{"compound": "diffusion of subsurface N toward the Cu(100) surface", "system": "1.7 N atoms/nm², from its most stable site 2.15 to 4.3 Å deep to that up to 2.15 Å deep", "method": "rev-vdW-DF2", "overall ΔE‡ (no ZPE correction) [eV]": 0.92, "zero-point energy (ZPE) contribution to the activation barrier [eV]": -0.03, "attempt frequency at 300 °C [s⁻¹]": 9e+12}